| Compound | Space group | Case | Functional | Remark | Result |
|---|---|---|---|---|---|
| NbW$_{3}$Se$_{6}$Te$_{2}$ | P3m1 | substitutional bismuth impurity at the tellurium site (BiTe) (site 1 of 2), 1 in 6 | r²SCAN | doubtful: it includes the strain energy of another functional's geometry | substitution energy 1.68 eV |
| Mg$_{4}$HfAg$_{5}$ intermetallic | P4/mmm | (101) surface, 6.3 Å film | HSE | - | density of electronic states g(E) within roughly 0.2 eV on either side of the Fermi level 0.433 states/eV per atom |
| CoSe | R3m | Bi substituting for Se, 1 in 15 | HSE | - | density of electronic states g(E) within roughly 0.4 eV on either side of the Fermi level 0.343 states/eV per atom |
| Ti3RhPt2 | P4/mmm | (101) surface, 10.9 Å film | HISS | - | density of electronic states g(E) within roughly 0.2 eV on either side of the Fermi level 0.447 states/eV per atom |